First-principles data

Crystal & Case & Functional & Remark & Result \\
\hline
first saddle point on the aqueous acid-hydrolysis path with H$_{3}$O⁺ for Si-O bond cleavage in the SiO$_{2}$ model cluster Si(OH)$_{2}$F-OSi(OH)$_{3}$ & 2 further explicit waters, etchant at 1 mol/L, associative path; at this point: Si-O forms & ωB97M-V/SMD//B3LYP-D4 & - & Si-O Wiberg bond order (bond to the leaving group) 0.70; intrinsic atomic orbital charge on the central Si 1.98 e; intrinsic atomic orbital charge on the leaving O -1.02 e; Si-O Wiberg bond order (forming bond) 0.22 \\
bare AlN(10-10) & recoil ejection of Al from the surface, kick 50° from the outward normal at a random open azimuth to the Al atom, which has 3 Al-N bonds to the surface and lies 0.21 Å below the highest atom, 0.93 nm² cell at 0 K, one trajectory after a recoil of 22.91 eV & r2SCAN molecular dynamics & - & gain in potential energy (at 6.52 fs) 3.23 eV; gain in potential energy (at 12.84 fs) 5.26 eV; gain in potential energy (at 19.57 fs) 6.82 eV; gain in potential energy (at 27.65 fs) 8.31 eV; gain in potential energy (at 36.16 fs) 9.53 eV; gain in potential energy (at 46.05 fs) 10.67 eV \\
AlH(acac) adsorbed on Al/Cu-terminated η2-CuAl(001) (axes b < c < a) & acac: acetylacetonate & rev-vdW-DF2 & - & longest C-O bond length within the adsorbate 1.50 Å; Al-H bond length within the adsorbate 1.59 Å \\
RuH$_{2}$(PF$_{3}$)$_{4}$ on Al-terminated RuAl(100) with a preadsorbed C$_{2}$H$_{5}$ density of 4.3 × 10¹⁴ cm⁻² & 1.61 nm² cell & r2SCAN+rVV10//rev-vdW-DF2 & the same calculation in rev-vdW-DF2 missed its lab check on clean surfaces; an adsorbed state may be short-lived; only a state on top of the layer, and a chemisorbed one may have been missed & adsorption energy (negative if bound) -0.58 eV \\
Al(CH3)2Cl adsorbed on Al-terminated γ-TiAl(110) precovered with 3.7 CH3CH(CH3)O per nm² & 1.37 nm² cell & rev-vdW-DF2 & an adsorbed state may be short-lived; the search may have missed a lower arrangement of the layer & net Bader charge on the adsorbate -0.03 e; work function change on adsorption 0.27 eV; highest harmonic wavenumber of the adsorbate 3017 cm-1 \\
anatase titanium(IV) oxide & H–Mg defect pair ($\mathrm{H_{i}}$–$\mathrm{Mg_{Ti}}$), charge 0, spin 1/2, about Cs symmetry, nucleus: H with 1 O at 0.97 Å, part of the defect, 4.58 Å from the atom with the most spin & HSE06 & this charge is never the stable one & principal ¹H hyperfine value (smallest in size) -0.69 MHz; principal ¹H hyperfine value (middle in size) -0.76 MHz; principal ¹H hyperfine value (largest in size) 1.43 MHz \\
β-ZrF$_{4}$(100) plus one ZrF$_{4}$ formula unit & reaction ZrBr2* + F* + SiBr4(g) → ZrBr3* + SiFBr3(g) at the added Zr atom (originally bonded to 6 F), 1.54 nm² cell & ωB97M-V//r2SCAN+rVV10 & not checked against measurements; a state may be metastable & reaction energy of the ligand's uptake -0.20 eV \\
interstitial O at the Σ3 (112)[1-10] symmetric tilt grain boundary in rock-salt TiN & one solute atom per 0.88 nm² & RPBE & not checked against measurements & Rice-Wang change in the work of separation per solute atom (negative if embrittling) (solute left where the cleavage finds it) 0.60 eV \\
the gas-phase protolysis TaH2F3 + H2 → TaH3F2 + HF & - & transition-state theory with Eckart tunneling on PBE0-D3(BJ)//ωB97X-D3(BJ) & the same calculation in ωB97M-V missed its lab check on rates & log10 of the rate constant in cm³ molecule⁻¹ s⁻¹ (100 °C, high-pressure limit) -30.4; log10 of the rate constant in cm³ molecule⁻¹ s⁻¹ (200 °C, high-pressure limit) -26.5; log10 of the rate constant in cm³ molecule⁻¹ s⁻¹ (300 °C, high-pressure limit) -23.9; log10 of the rate constant in cm³ molecule⁻¹ s⁻¹ (400 °C, high-pressure limit) -22.1 \\
I loss from SiH$_{2}$I$_{2}$* to give SiH$_{2}$I* and I* on the Si-terminated (10-12) facet of NbSi$_{2}$ already carrying 6.5 Br adatoms per nm² & 1.53 nm² cell & optB88-vdW//rev-vdW-DF2 & the same calculation in rev-vdW-DF2 missed its lab check on clean surfaces' barriers; the surface itself rearranges; the layer rearranges into a higher form than its reference, and a lower one may exist; the barrier may be too low, as DFT didn't follow the whole path & activation barrier from the adsorbed reactant 1.69 eV; reverse activation barrier from the separately adsorbed products 1.36 eV; energy of the transition state relative to the gas-phase reactant 1.09 eV \\
baddeleyite-type hafnium(IV) oxide & H–Ta defect pair ($\mathrm{H_{i}}$–$\mathrm{Ta_{Hf}}$), net spin 0 μB at charge +2 and 1 μB at charge +1, in a metastable form at charge +1 & r2SCAN & one charge is never the lowest (negative U); the pair isn't bound at some charges; the host also self-traps holes; such energies were too low in their lab check & vertical emission energy if radiative (hole capture at charge +1) 2.80 eV \\
the reaction cyclo[CCHCHCHCHCH]* → CHCHCHCHCCH* on Cu(111) & - & harmonic transition-state theory on rev-vdW-DF2 & this method missed its lab check on barriers & log10 of the forward rate constant in s⁻¹ (200 °C) -12.5; log10 of the forward rate constant in s⁻¹ (300 °C) -8.0; log10 of the forward rate constant in s⁻¹ (400 °C) -4.9; log10 of the backward rate constant in s⁻¹ (300 °C) 5.5 \\
wurtzite AlN(0001) capacitor with Ru(0001) electrodes under short-circuit boundary conditions & 8 cation planes thick, hcp Ru strained to fit the film, abrupt single-domain model, with 1/3 H added for each outermost cation at its top interface & TASK on r2SCAN+rVV10 geometries & not checked against measurements; sensitive to the k-mesh; such voltages were far off in lab checks, mostly with the wrong sign & built-in voltage (top electron barrier minus bottom, at zero displacement field) 0.02 V \\
amorphous indium gallium zinc oxide with an atomic ratio of In:Ga:Zn = 1:3:2 & O atom (bonded to 2 Ga and 1 Zn; 2.63 Å from the defect) at an O vacancy with one H 2.1 Å away (charge -1; as H on metal; the missing O was bonded to 1 In, 1 Ga and 1 Zn; the metals nearest to the vacant site are Zn at 1.5 Å, Ga at 1.6 Å, In at 2.4 Å, Ga at 3.1 Å and Zn at 3.3 Å) & LAK on r2SCAN geometries & such values missed their lab check; a learned potential made the glass; the structure isn't a minimum in HSE06; metals trap two of the electrons, and in HSE06 such forms are almost never as stable as charge +1 & quadrupole coupling C_Q of ¹⁷O 3.98 MHz \\
amorphous indium gallium zinc oxide with an atomic ratio of In:Ga:Zn = 3:1:1 & Zn atom (bonded to 4 O; 2.71 Å from the defect) at interstitial H (charge -1; as a hydroxyl; nearest metals Zn at 2.5 Å, Ga at 2.7 Å, In at 2.7 Å, Zn at 2.7 Å and In at 2.9 Å) & r2SCAN & such values missed their lab check; a learned potential made the glass; it may ionize in a larger cell; metals trap two of the electrons, and in HSE06 such forms are almost never as stable as charge +1 & quadrupole coupling C_Q of ⁶⁷Zn 19.8 MHz; field-gradient asymmetry η 0.80 \\
amorphous SiO$_{2}$ containing 1.4 free OH per nm² & ligand transfer O* + SOF2 → O-SOF* + F*, which hands F to a top Si atom (originally bonded to 4 O), 1.45 nm² cell & ωB97M-V//r2SCAN+rVV10 & not checked against measurements; one patch of a glass that a learned potential made; the site is in a strained three-membered ring; the surface is metastable, as it has a lower form & adsorption energy before reaction (negative if bound) -0.49 eV; reaction energy (from the separated reactants to the product) -1.87 eV \\